Simulation summary

Task: estimate the PBEsol ΔSCF on r2SCAN+rVV10 geometries result for a Cl atom (bonded to 3 Co of the surface; one of 2 alike) of reacted Si(nPr)Cl3 (split into C3H7ClSi (on Co) and 2 × Cl (on Co)) on bare Co(0001) (coverage 1.19 per nm²) (remark: not checked against measurements; other products may be lower).
Answer: core-level Cl 2p3/2 binding-energy shift (relative to Cl bonded to Si in gaseous Si(nPr)Cl3, after adding the adsorbate-free surface's work function) -2.24 eV

Q: What does PBEsol ΔSCF on r2SCAN+rVV10 geometries give for a Cl atom (bonded to Zr of the surface; accepting an H bond from O; one of 2 alike) of reacted SiH2Cl2 (split into SiH2 (on O) and 2 × Cl (on Zr)) on hydroxylated (1̄11) surface of monoclinic ZrO₂ with 4.5 bridging OH groups per nm² (adsorbate coverage of 0.75 per nm²) (remark: not checked against measurements; other products may be lower)?
A: The ΔBE(Cl 2p3/2) vs. Cl bonded to Si in SiH₂Cl₂(g) is -4.11 eV.

Task: estimate the PBEsol ΔSCF on r2SCAN+rVV10 geometries result for a Cl atom (in AlCl3; bonded to Al, and to Ti of the surface; one of 3 alike) of reacted AlCl3 (inserted into a surface bond) on pristine C54 TiSi₂(001) (adsorbate coverage of 0.64 per nm²) (remark: not checked against measurements; the thin slab distorts; the surface is metastable, as it has a lower form; other products may be lower).
Answer: Cl 2p3/2 XPS chemical shift referenced to Cl bonded to Al in the free AlCl₃ molecule after addition of the adsorbate-free surface's work function -3.24 eV

Task: estimate the r2SCAN ΔSCF on r2SCAN+rVV10 geometries result for a Cl atom (bonded to In) of intact adsorbed InCl3 on bare Si(100), with buckled dimers (p(2×2)) (coverage 0.85 per nm²) (remark: not checked against measurements; partly dissociated, with a bond stretched by over 18%; at best metastable, as a reacted form is lower; a charge-transfer final state, so the main line may lie higher).
Answer: ΔBE(Cl 2p3/2) vs. Cl bonded to In in InCl₃(g) -3.03 eV and electronic relaxation part of the chlorine 2p3/2 XPS shift, referenced to Cl attached to In in InCl₃ vapour -1.88 eV

Task: estimate the r2SCAN ΔSCF on r2SCAN+rVV10 geometries result for a Cl atom (bonded to Hf; one of 2 alike) of intact adsorbed HfCl4 on p(2×1)-O/Mo(110) (0.5 ML, threefold hollow) (adsorbate coverage of 0.89 per nm²) (remark: not checked against measurements; at best metastable, as a reacted form is lower).
Answer: Cl 2p3/2 XPS chemical shift referenced to Cl bonded to Hf in the free HfCl₄ molecule after addition of the adsorbate-free surface's work function -2.43 eV, Cl 2p3/2 binding-energy shift excluding final-state relaxation, relative to Cl bound to Hf in gaseous HfCl₄ and aligned to the vacuum level by adding the adsorbate-free work function -0.75 eV and Cl 2p3/2 core-level shift minus its initial-state part, both relative to Cl bonded to Hf in gas-phase HfCl₄ and with the adsorbate-free surface work function added -1.68 eV

Q: What does PBEsol ΔSCF on r2SCAN+rVV10 geometries give for a Cl atom (bonded to 3 Rh of the surface) of reacted SiCl4 (split into Cl3Si (on Rh) and Cl (on Rh)) on bare Rh(111) slab (adsorbate coverage of 1.01 per nm²) (remark: not checked against measurements; other products may be lower)?
A: The Cl 2p3/2 XPS chemical shift referenced to Cl bonded to Si in the free SiCl₄ molecule after addition of the adsorbate-free surface's work function is -2.64 eV.

Q: What does r2SCAN ΔSCF on r2SCAN+rVV10 geometries give for a Cl atom (bonded to Hf, and to Al of the surface; one of 2 alike) of intact adsorbed HfCl4 on F-covered AlN(0001) (3 F per 4 topmost Al) (adsorbate coverage of 1.00 per nm²) (remark: not checked against measurements; the slab has an unscreened polarization field; a bond of the surface opens)?
A: The ΔBE(Cl 2p3/2) vs. Cl bonded to Hf in HfCl₄(g) is -0.49 eV, the Cl 2p3/2 initial-state shift vs. Hf-bound Cl in HfCl₄(g) is 0.66 eV and the electronic relaxation part of the chlorine 2p3/2 XPS shift, referenced to Cl attached to Hf in HfCl₄ vapour is -1.15 eV.

Q: What does RPBE ΔSCF on r2SCAN+rVV10 geometries give for a Cl atom (in Cl2MoO2; bonded to Mo, and to Ru of the surface) of reacted MoO2Cl2 (split into Cl2MoO (on Al and Ru) and O (on Al and Ru)) on pristine RuAl(110) (adsorbate coverage of 1.00 per nm²) (remark: not checked against measurements; other products may be lower)?
A: The Cl 2p3/2 XPS chemical shift referenced to Cl bonded to Mo in the free MoO₂Cl₂ molecule after addition of the adsorbate-free surface's work function is -3.01 eV.

Task: estimate the PBEsol ΔSCF on r2SCAN+rVV10 geometries result for a Cl atom (in Cl3Hf; bonded to Hf; one of 2 alike) of the adsorbed product of the step HfCl4 → HfCl3* + Cl* on bare Ir(111) slab (adsorbate coverage of 0.98 per nm²) (remark: not checked against measurements; the product may have lower forms).
Answer: Cl 2p3/2 XPS chemical shift referenced to Cl bonded to Hf in the free HfCl₄ molecule after addition of the adsorbate-free surface's work function -2.29 eV

Task: estimate the PBEsol ΔSCF on r2SCAN+rVV10 geometries result for a Cl atom (in Cl2Si; bonded to Si, and to Ru of the surface) of reacted SiHCl3 (split into Cl2Si (on Ru), H (on Ru) and Cl (on Ru)) on bare Ru(0001) slab (adsorbate coverage of 0.99 per nm²) (remark: not checked against measurements; other products may be lower).
Answer: Cl 2p3/2 XPS chemical shift referenced to Cl bonded to Si in the free SiHCl₃ molecule after addition of the adsorbate-free surface's work function -2.61 eV

Task: estimate the HSE06 ΔSCF on r2SCAN+rVV10 geometries result for a Cl atom (bonded to Zr) of intact adsorbed ZrCl4 on a-HfO₂ functionalized with OH at 6.7 groups/nm² (adsorbate coverage of 0.84 per nm²) (remark: not checked against measurements; one small patch, and a learned potential made the glass; a bond of the surface opens).
Answer: ΔBE(Cl 2p3/2) vs. Cl bonded to Zr in ZrCl₄(g) -3.05 eV

Task: estimate the r2SCAN ΔSCF on r2SCAN+rVV10 geometries result for a Cl atom (bonded to V; accepting an H bond from O; one of 3 alike) of intact adsorbed VOCl3 on α-cristobalite SiO₂(101) surface with 4.9 single silanol groups per nm² (adsorbate coverage of 0.61 per nm²) (remark: not checked against measurements).
Answer: ΔBE(Cl 2p3/2) vs. Cl bonded to V in VOCl₃(g) -1.28 eV, Cl 2p3/2 initial-state shift vs. V-bound Cl in VOCl₃(g) -0.54 eV and electronic relaxation part of the chlorine 2p3/2 XPS shift, referenced to Cl attached to V in VOCl₃ vapour -0.74 eV